{"formula": "Ta-Al compound Ta3Al5", "sg": "Cmmm", "xc": "PBEsol", "Debye temperature ΘD from the average sound velocity [K]": 387.6}
{"formula": "potassium mercury aluminum sulfide KHg2AlS4", "sg": "I222", "case": "at 1 GPa", "xc": "SevenNet-l3i5 (machine-learned potential)", "cell volume per atom [Å^3/atom]": 26}
{"formula": "tetragonal AgGaS2", "xc": "r2SCAN", "a-axis lattice constant [Å]": 5.756, "unit-cell parameter c [Å]": 10.39, "ρ [g/cm^3]": 4.663, "avg. NN distance rNN [Å]": 2.354, "experimental value": "a = 5.755 Å, density 4.72 g/cm³ (chalcopyrite, X-ray)"}
{"formula": "hafnium aluminum boride Hf3Al4B2", "sg": "R32", "xc": "PET-OMat-S (machine-learned potential)", "remark": "doubtful: the cell and its end members may not have kept one structure", "ΔH_mix relative to HfB2 (P6/mmm) and HfAl2 (P6/mmm) [meV per atom]": 354.4}
{"formula": "gadolinium cesium sodium sulfide Gd3CsNa2S6", "sg": "C2/m", "xc": "r2SCAN", "shear sound speed (polycrystalline) [km s⁻¹]": 2.336, "Debye temperature ΘD from the average sound velocity [K]": 259.8}
{"formula": "AuPd3In2", "sg": "Amm2", "case": "on the lattice of AuAg3In2", "xc": "HSE06", "calculated band gap [eV]": 0.0}
{"formula": "barium gallium aluminum selenide BaGaAlSe4", "sg": "P4/nbm", "xc": "optB88-vdW", "enthalpy of formation [eV/atom]": -1.3}
{"formula": "strontium zirconium fluoride SrZrF6", "sg": "P312", "xc": "PBEsol", "second-order elastic constant C33 [GPa]": 47.02, "second-order elastic constant C44 [GPa]": 31.28, "Poisson's ratio (Hill)": 0.233, "polycrystalline longitudinal sound velocity [km s⁻¹]": 3.272, "shear sound speed (polycrystalline) [km s⁻¹]": 1.930, "Debye temperature ΘD from the average sound velocity [K]": 240.9}
{"formula": "Ag2Bi2O2SSe", "sg": "P4mm", "xc": "rVV10", "enthalpy of formation [eV/atom]": -0.7}
{"formula": "Cd2Zn2STe2Se", "sg": "Pm", "xc": "r2SCAN", "minimum optical phonon frequency ω_min at the Γ point (imaginary modes negative) [1/cm]": 32.56}
{"formula": "scandium tin carbide Sc2SnC", "sg": "R-3m", "xc": "PBEsol", "minimum optical phonon frequency ω_min at the Γ point (imaginary modes negative) [1/cm]": 91.85, "phonon-limited basal-plane resistivity at 300 K [μΩ-cm]": 16.44, "phonon-limited resistivity along the c axis at 300 K [μΩ-cm]": 85.98, "λe-ph": 0.314, "electron mean free path λ (300 K) [nm]": 7.824}
{"formula": "Sr-Pt-Ga compound SrPtGa3", "sg": "I4mm", "xc": "LDA (VWN)", "near-Fermi-level density of states (DOS, window half-width ≈ 0.2 eV) [states/eV per atom]": 0.421}
{"formula": "niobium sulfide NbS", "sg": "P-6m2", "xc": "LDA", "remark": "without LO-TO splitting", "highest Γ-point phonon frequency [1/cm]": 381}
{"formula": "In2Ga2TeS5", "sg": "Cm", "xc": "MACE-MPA-0+D3(BJ) (machine-learned potential)", "enthalpy of formation [eV/atom]": -0.6}
{"formula": "Ti4SbN2S", "sg": "P-6m2", "case": "on the lattice of Ti4AsN2S", "xc": "HSE06", "calculated band gap [eV]": 0.0}
{"formula": "ScAgCuZn", "sg": "F-43m", "xc": "PBEsol", "second-order elastic constant C44 [GPa]": 39.37, "Drude ħω_p (rms average over x, y and z) [eV]": 5.487, "direction-averaged ρλ [10⁻¹⁶ Ω m²]": 9.388, "Poisson's ratio (Hill)": 0.396, "polycrystalline longitudinal sound velocity [km s⁻¹]": 4.320, "shear sound speed (polycrystalline) [km s⁻¹]": 1.794}